DFT results

Crystal & Space group & Theory & Remark & Result \\
\hline
tetragonal NbAs (001) covered by tetragonal MnGa (001) & - & r2SCAN+rVV10 & the work of separation missed its lab check & ideal work of separation (W_sep) 2.83 J m-2 \\
CsLiTiSe₃ & Cmcm & r2SCAN+rVV10 shifted to the HSE06 gap & - & direct absorption coefficient at 589 nm 4.1 per μm; ideal solar cell efficiency η (thickness L = 0.5 μm, direct absorption) 19.3 % \\
Ag/H-terminated diamond (100) interface & - & r²SCAN & - & interfacial energy 1.04 J m-2 \\
GdSF & P4/nmm & r2SCAN+SOC & - & magnetocrystalline anisotropy constant 0.034 MJ/m³; magnetocrystalline energy 0.011 meV per magnetic atom \\